DFT results

[r²SCAN+SOC] mercury tin zinc telluride (HgSn2ZnTe4) (C2/m, No. 12): DOS near EF (about ±0.2 eV) = 0.388 states/eV per atom
[r2SCAN] GeSi2 (Imma, No. 74), (001) biaxial strain, ε = -2%: E_strained − E_unstrained = 9.500 meV/atom, average in-plane stress (tensile positive) = -3.654 GPa
[PBEsol] potassium sodium sulfide (KNaS) (P6_3/mmc, No. 194): V/N = 25 Å³ per atom
[LDA] SnSi3 (P-3m1), on the lattice of GeSi3: DOS near EF (about ±0.2 eV) = 0.138 states/eV per atom
[Stillinger-Weber (force field)] Zn7SeTe6 (R3m) (remark: without LO-TO splitting): highest phonon wavenumber at q = 0 (without LO–TO splitting) = 303 cm^-1
[HSE06] magnesium palladium antimonide (Mg2Pd3Sb) (P-3m1, No. 164), (0001) biaxial strain, ε = -2.4%: calculated band-gap energy = 0.0 eV
[r2SCAN] IrPd2NiGe2 (P-4m2): formation enthalpy = -0.4 eV per atom
[optB88-vdW] indium bismuth selenide (InBiSe2) (R3m, No. 160) (remark: without LO-TO splitting): highest phonon wavenumber at q = 0 (without LO–TO splitting) = 143 cm^-1
[LDA] gallium vanadium oxide (GaVO4) (C2/m, No. 12) (remark: doubtful: it includes the strain energy of another functional's geometry): formation enthalpy = -2.5 eV per atom
[DD-r²SCANH] ClSbSe (P2_1/m, No. 11): calculated band-gap energy = 1.6 eV
[LDA] intermetallic TaIr (Pnma, No. 62): DOS near EF (about ±0.2 eV) = 0.475 states/eV per atom
[PET-OMAD-S (machine-learned potential)] hafnium antimonide (HfSb2) (P4/nmm, No. 129) (remark: without LO-TO splitting): highest phonon wavenumber at q = 0 (without LO–TO splitting) = 204 cm^-1
[r2SCAN] Rb4GaI5 (I4): formation enthalpy = -1.6 eV per atom
[TPSS] strontium aluminum telluride (SrAl2Te4) (I422, No. 97): calculated band-gap energy = 1.7 eV
[HSE06] Pb3SSeTe2Zn (Pm, No. 6): calculated band-gap energy = 1.2 eV
[PBEsol] ScGaAl3As5 (Imm2): V/N = 24 Å³ per atom